Computed values

Q: What does RPBE ΔSCF on r2SCAN+rVV10 geometries give for a surface Mo atom (bonded to 10 Mo, and to N of the adsorbate; 0.1 Å above the adsorbate-free surface's top heavy atom) beside intact adsorbed SiMe3(NHSiMe3) on clean Mo(110) surface (θ = 0.89 nm⁻²) (remark: its lab check passed, but had no case like this)?
A: The core-level Mo 3d5/2 binding energy (from the Fermi level, calibrated to one measured line) is 227.78 eV and the core-level Mo 3d5/2 binding-energy shift (relative to the substrate's own line) is -0.11 eV.